Calculated properties

crystal & symmetry & case & functional & remark & result \\
\hline
dissociation of adsorbed CH3CH into adsorbed CH2CH and H on the Si/Ti-terminated Ti5Si3(0001) surface & - & - & harmonic transition-state theory on r²SCAN+rVV10//rev-vdW-DF2 & the same calculation in rev-vdW-DF2 missed its lab check on barriers; run without spin, with rev-vdW-DF2's change with spin added; the program warned about an electronic state & log10(k_1/s⁻¹), forward step, T = 200 °C 4.8; log10(k_1/s⁻¹), forward step, T = 300 °C 6.3; log10(k_1/s⁻¹), forward step, T = 400 °C 7.3; log₁₀(k_−1/s⁻¹), reverse step, per site with θ = 1 for each reacting adsorbate, T = 300 °C -4.4 \\
amorphous indium-gallium oxide (2:1 In:Ga) & - & In atom (with a share of the trapped electrons; neighbours O at 2.10, 2.17, 2.27 and 2.37 Å; nearest metal In at 2.97 Å; 1.59 Å from the defect) at an O vacancy with one H 4.1 Å away (charge -1; as H on metal; the missing O was bonded to 1 In and 2 Ga; the metals nearest to the vacant site are In at 1.6 Å, In at 1.6 Å, In at 2.9 Å, In at 3.2 Å and Ga at 3.5 Å) & r2SCAN meta-GGA & a learned potential made the glass; metals trap two of the electrons, and in HSE06 such forms are almost never as stable as charge +1 & number of s electrons gained within the atom's sphere on introducing the defect 0.09 \\
gas-phase dissociative ionization e⁻ + W(NtBu)(NMe2) → W(NtBu) + NMe2⁺ (rearranged) + 2 e⁻ & - & - & r²SCAN-D4//ωB97X-D3(BJ) & not checked against measurements; a ground state's spin is unsure & thermochemical threshold at 0 K 9.65 eV \\
reaction MoO2(acac)2* → MoO2(acac)* + acac* on Mo(110) precovered with 11.4 Si per nm² & - & 1.75 nm² cell, acac: acetylacetonate & harmonic transition-state theory on optB88-vdW//rev-vdW-DF2 & the same calculation in rev-vdW-DF2 missed its lab check on clean surfaces' barriers; the barrier may be too high, as the path starts above the reactants' lowest state; DFT didn't follow the whole path; may be too fast, as any rise to the separated fragments isn't counted & log10(k_1/s⁻¹), forward step, T = 200 °C 1.2; log10(k_1/s⁻¹), forward step, T = 300 °C 3.1; log10(k_1/s⁻¹), forward step, T = 400 °C 4.5; common logarithm of the reaction probability per molecule striking the surface from the gas at 300 °C 0.0 \\
the reaction CH3CH2OH* → CH2CH2OH* + H* on Rh(111) precovered with 1.9 (EtCp) per nm² & - & 1.57 nm² cell & harmonic transition-state theory on RPBE//rev-vdW-DF2 & the reactant is unbound in this method, so this means little & log10(k_1/s⁻¹), forward step, T = 200 °C 4.4; log10(k_1/s⁻¹), forward step, T = 300 °C 5.6; log10(k_1/s⁻¹), forward step, T = 400 °C 6.5 \\
θ-Al2O3 & - & complex formed by a hydrogen interstitial defect and magnesium incorporated on the aluminum sublattice, charge -1, spin 1/2, on the Al site with 6 O at a mean 1.93 Å, about C1 symmetry, nucleus: O with 3 Al at 1.77 to 1.87 Å, 2.26 Å from the atom with the most spin & PBEsol on HSE06 geometries & this charge is never the stable one & ¹⁷O A_iso -33.7 MHz; uniaxial hyperfine constant b of the oxygen-17 nucleus (A∥ = a + 2b) -5.74 MHz; ¹⁷O quadrupole coupling constant 2.83 MHz; atomic spin population (Voronoi partitioning) 0.035 electrons \\
cubic ordered Mg0.25Zn0.75Se & P-43m, cubic & rhenium incorporated on the magnesium sublattice, ordered phase of the alloy & HSE06 hybrid DFT & - & emission FWHM at 300 K for electron capture in charge state +2 0.28 eV \\
amorphous indium-zinc oxide (5:1 In:Zn) & - & O atom (bonded to 2 In and 2 Zn; 3.76 Å from the defect) at an O vacancy holding two H (charge +2; as one H on metal and a hydroxyl; the missing O was bonded to 3 In; nearest metals In at 2.0 Å, In at 2.1 Å, In at 2.3 Å, Zn at 3.4 Å and In at 3.6 Å) & LAK on r²SCAN geometries & such values missed their lab check; a learned potential made the glass & NQCC C_Q for ¹⁷O 1.26 MHz \\
gaseous Ir(acac)(C2H4) & - & name: (acetylacetonato)(ethylene)iridium & G0W0@ωB97X-D3(BJ)//ωB97X-D3(BJ) & not checked against measurements & binding energy of occupied level 19, counted from the highest, with levels of like energy grouped 15.4 eV; binding energy of occupied level 20, counted from the highest, with levels of like energy grouped 16.4 eV; binding energy of occupied level 21, counted from the highest, with levels of like energy grouped 16.9 eV; binding energy of occupied level 22, counted from the highest, with levels of like energy grouped 18.1 eV; binding energy of occupied level 23, counted from the highest, with levels of like energy grouped 18.9 eV; binding energy of occupied level 24, counted from the highest, with levels of like energy grouped 19.6 eV \\
bare monoclinic-phase HfO2 (001) substrate & - & F atom (bonded to N, and to Hf of the surface) of intact adsorbed NF3, adsorbate coverage of 0.95 per nm² & r²SCAN ΔSCF on r²SCAN+rVV10 geometries & not checked against measurements; the surface is metastable, as it has a lower form; at best metastable, as a reacted form is lower & initial-state contribution to the F 1s core-level shift relative to F bonded to N in gas-phase NF3 0.86 eV \\
fluorinated wurtzite ZnO(10-10), with 11.9 F per nm² & - & C atom (in C5HF6O2; bonded to 3 F and C; one of 2 alike) of reacted hexafluoroacetylacetone (enol) (split into C5HF6O2 (on Zn) and H (on O)), coverage 0.75 per nm² & r²SCAN on r²SCAN+rVV10 geometries & the surface is metastable, as it has a lower form; other products may be lower & Bader charge on C in the ground state 1.87 e; C Bader charge (core-hole state, incl. hole charge) 0.91 e; ΔN_Bader of the adsorbate (core-hole state minus ground state, overestimates charge transfer) 0.12; spread of the C 1s initial-state shifts across like atoms (highest minus lowest) 0.06 eV \\
Ga1 N1 & - & complex formed by lithium incorporated on the gallium sublattice and arsenic incorporated on the nitrogen sublattice, most stable configuration of each charge state & HSEsol & not checked against measurements & relaxation volume at charge -1, Fermi level at the top of the valence band 13.1 Å3; relaxation volume ΔV_rel of the -1 charge state, Fermi energy at the conduction band edge 7.2 Å3; strain derivative of the defect formation energy, dE_f/dε, for biaxial tension in the (001) plane, q = -1, E_F at the VBM -340 meV/%; slope of defect formation energy vs. tensile strain, uniaxial stress along [100], charge -1, Fermi level at the valence band edge -114 meV/% \\